We ran rev-vdW-DF2//r2SCAN+rVV10 on adsorption structure of O$_{3}$ on dehydrated a-SiO$_{2}$ bearing 1.4 free OH nm⁻² and strained, surface-exposed silicon atoms (adsorbed without dissociation, 0.69/nm²) (remark: the same calculation in r2SCAN+rVV10 missed its lab check; one small patch, and a learned potential made the glass; the surface is metastable, as it has a lower form) and found that its adsorption energy E$_{ads}$ (negative = exothermic) is -0.62 eV.